crystal; space group; case; functional; remark; result
tetragonal YFe₄Si₂; P4₂/mnm; (1 0 0) surface, 10.5 Å thick; DFT-HSE06; -; theoretical band gap E_g 0.0 eV
rhombohedral ordered Cd₀.₈Zn₀.₂Se; R3m; -; optPBE-vdW; -; hole effective mass (harmonic mean over directions) 0.160 m₀
monoclinic Ca₂NbN₃; C2/c; (0 0 1) surface, 10.5 Å thick; DFT-HSE06; -; surface energy per unit area 1.4 J m-2
hexagonal Ti₂TaZn₆; P6/mmm; -; optPBE-vdW; -; electronic DOS in a window of about ±0.2 eV centered on the Fermi energy 0.757 states/eV per atom
rhombohedral Mg₂Ti₃AlS₈; R-3m; substitutional Au on the Mg site (AuMg), 1 out of 4; DFT-r2SCAN; -; "a-axis length 7.239 Å; cell parameter along the c axis 18.09 Å; average distance from the dopant site to its 4 nearest neighbors 2.433 Å; relative change in volume per atom -0.638 %"
tetragonal Nb₂Al; I4/mcm; substitutional Zn on the Al site (ZnAl), 1 out of 16; r2SCAN+SOC; -; electronic DOS in a window of about ±0.4 eV centered on the Fermi energy 0.660 states/eV per atom
tetragonal La₂PtN₂; I4/mmm; -; optB88-vdW; -; theoretical band gap E_g 0.0 eV
tetragonal Ta₄Pt₅Zn; P4/mmm; (1 0 1) surface, 8.3 Å thick; DFT-PBEsol; -; surface energy per unit area 2.7 J m-2
monoclinic Na₂TlInS₄; P2/m; substitutional Zn on the Tl site (ZnTl), 1 out of 4; PET-OMat-S (machine-learned potential); -; substitution energy E_sub -0.2 eV
tetragonal YRh₅SnP₂; P4/mmm; substitutional Ga on the Sn site (GaSn), 1 out of 4; DFT-PBEsol; -; substitution energy E_sub 0.4 eV
tetragonal In₄Ga₂P₃As₃; P-4m2; neutral As-on-In antisite (AsIn) (site 1 of 2), calculated in a cell of 24 atoms; DFT-r2SCAN; -; "mean radial shift ⟨Δr⟩ of the defect's first neighbours (negative if inward) -0.011 Å; largest displacement magnitude among host-lattice atoms 0.025 Å"
W2Mo8Cr; C2/m; (100) surface, 22.9 Å film; DFT-r2SCAN; -; theoretical band gap E_g 0.0 eV
monoclinic Mg₄Pd₂Sn₅; P2/m; neutral interstitial Mg (Mgᵢ), 33 atoms per supercell, pure elements as reference; DFT-r2SCAN; -; energy of formation 0.8 eV
tetragonal ScVPd₁₄; P4/mmm; neutral Sc-on-Pd antisite (Sc(Pd)) (site 3 of 5), 32 atoms per supercell, pure elements as reference; AM05; doubtful: it includes the strain energy of another functional's geometry; energy of formation -3.0 eV
rhombohedral ordered ZnSn₀.₅Ge₀.₅O₃; R3; -; v2-sregTM; -; hole effective mass (harmonic mean over directions) 2.638 m₀
hexagonal Y₃CuAl₅; P-62m; (10-10) surface, 12.0 Å thick; DFT-HSE06; -; work function 3.4 eV
SnAt₂; -; 2D form; HISS; -; ionization potential 6.2 eV
tetragonal Bi₂O₂Te (bismuth oxytelluride); I4/mmm; substitutional Sn on the Bi site (SnBi), 1 out of 10; PET-MAD-S 1.6 (machine-learned potential); -; substitution energy E_sub 0.1 eV
NaAlP2Se6; -; neutral Al-on-Na antisite in a sheet, 40-atom cell; DFT-PBEsol; -; ionization potential 4.2 eV
trigonal TaMoS₂Se₂; P3m1; substitutional I on the Se site (ISe) (site 1 of 4), 1 out of 12; DFT-r2SCAN; doubtful: it includes the strain energy of another functional's geometry; substitution energy E_sub 1.5 eV
Ba3SrTa2O9; P-3m1; Cs substituting for Ba (12-fold site), 11.1% Cs; SOGGA; -; "theoretical widest gap in the density of states around E_F 3.192 eV; theoretical energy gap between occupied and unoccupied states 0.000 eV"
Heusler TiPd₂Sn; -; (1 1 0) surface, 6.8 Å thick; DFT-HSE06; -; electronic DOS in a window of about ±0.2 eV centered on the Fermi energy 0.601 states/eV per atom
rhombohedral SrCa₂Zn₉; R-3m; -; SG4; -; V/N 19 A^3/atom
NbMoS3Se; Pm; sheet, 1 layer; HSE06+D3(BJ); doubtful; work function 6.0 eV